crystal  space group  system  theory  remark  γ$_{surf}$ [J m-2]
MgPtCuIn  F-43m  (110) facet, 6.7 Å film  HSE  doubtful: it includes the strain energy of another functional's geometry  1.1